DFT results

With r2SCAN+rVV10, we obtain for the initially bare anatase TiO2(101) surface at an adsorbed HF coverage of 2.6 nm⁻² (1.16 nm^2 surface supercell) (remark: from a provisional projection) a mean F-Ti ICOHP for added F bonded to 1 Ti of -5.82 eV and an avg. F-Ti bond order from ICOBI, added F on 1 Ti of 0.85.